DFT results

According to HSE06, Ba3 P4 [#43] has a theoretical electronic band gap of 1.1 eV.

At the r2SCAN level, Ga5 Ni1 Rh6 [#71] shows a theoretical electronic band gap of 0.0 eV.

According to r²SCAN+U, Cr2 O7 Sr1 [#137] has a theoretical electronic band gap of 2.8 eV.

According to HSE06, CoC₄H₂O₄·3H₂O [#9] has a theoretical electronic band gap of 4.0 eV.

At the r2SCAN level, β-K2SO4-type Ba₂SiO₄ shows a theoretical electronic band gap of 5.4 eV.

According to r2SCAN, Ni5 Sc1 [#216] has a theoretical electronic band gap of 0.0 eV.

At the HSE06 level, Cd3Se2S [Cmc21] shows a theoretical electronic band gap of 1.8 eV.

According to QSGW, BaW2O6 [C2/m] has a theoretical electronic band gap of 3.6 eV.

At the G0W0 with spin-orbit coupling level, Li1 Na1 Te2 Zn1 [#119] shows a theoretical electronic band gap of 2.3 eV.

According to HSE06, F6 Li2 V1 [#136] has a theoretical electronic band gap of 3.5 eV.

According to HSE06, Rb2Na(CO3)F [C2] has a theoretical electronic band gap of 5.6 eV.

At the HSE06 level, Ga2 Os1 [#70] shows a theoretical electronic band gap of 1.3 eV.

According to HSE06, Ba9 Cu2 O14 Zn4 [#12] has a theoretical electronic band gap of 3.3 eV.

At the G0W0 with spin-orbit coupling level, BaLa2S4 [I-42d] shows a theoretical electronic band gap of 3.5 eV.

According to HSE06, O9 Ti1 V3 [#9] has a theoretical electronic band gap of 1.7 eV.

According to HSE06, Ba1 F5 La1 [#15] has a theoretical electronic band gap of 9.3 eV.

At the HSE06 level, Li1 Sb1 Se2 [#141] shows a theoretical electronic band gap of 0.0 eV.

According to HSE06, V5S8 [C2/m] has a theoretical electronic band gap of 1.0 eV.

At the r2SCAN level, Li2 Te1 [#194] shows a theoretical electronic band gap of 2.7 eV.

According to r2SCAN, Co8 Fe4 Ga3 Ge1 [#166] has a theoretical electronic band gap of 0.0 eV.

According to r2SCAN, Co1 Fe4 Si1 [#123] has a theoretical electronic band gap of 0.0 eV.

At the HSE06 level, spinel CdCr₂S₄ shows a theoretical electronic band gap of 2.0 eV. As measured, it has an optical gap of 1.57 eV (spinel, optical measurements).

According to HSE06, Ga1 Te2 Y3 [#71] has a theoretical electronic band gap of 0.0 eV.

At the HSE06 level, Rb2TcCl6 [Fm-3m] shows a theoretical electronic band gap of 3.1 eV.